YCo4B [P6/mmm] by DFT (LDA) (remark: doubtful: it includes the strain energy of another functional's geometry) -> ΔHf -0.36 eV atom⁻¹
ordered Ge0.5Si2.5N4 [I-4], +4.5% (100) biaxial strain by DFT (PBEsol) -> total (electronic + ionic) dielectric constant 10.3
Sr3HfRuO7 [I4mm], +0.8% (001) biaxial strain by DFT (PBE) (remark: doubtful) -> net magnetic moment μ 0.18 μB per atom
GeBiSbTe4, sheet, -2% uniaxial strain in its plane, at right angles to a shortest lattice vector by DFT (PBE) -> mean nearest-neighbour (NN) spacing 2.986 Å, thickness between the outermost atoms 11.30 Å, shortest Te–neighbor distance in the first coordination shell 2.816 Å, maximum distance from Te to its first-shell neighbors 3.307 Å, lateral strain ε_lat (in-plane) 0.545 %